Simulation summary

Within r²SCAN+rVV10, the etch reaction Ir(s) + 3 HCOOH(g) → Ir(HCOO)3(g) + 1.5 H2(g) of Ir(s) in Fm-3m is found to have an overall reaction energy, normalized per atom removed of 3.03 eV.
The etch step (*Si)GeBr3 + HCl(g) → *SiH + GeBr3Cl(g) (HCl breaking the last Ge-Si back bond) on Si(111) surface with each topmost Si atom bonded to one H atom (1.15 nm² surface cell) was studied in rev-vdW-DF2//r²SCAN+rVV10 (remark: not checked against measurements), where its adsorption energy ΔE_ads of the unreacted species (more negative = more strongly bound) equals -0.25 eV, its ΔE (separated reactants → separated products) equals 0.31 eV, its energy of reaction from infinitely separated reactants to surface-bound products prior to desorption equals 0.06 eV and its desorption energy of the gas-phase product equals 0.25 eV.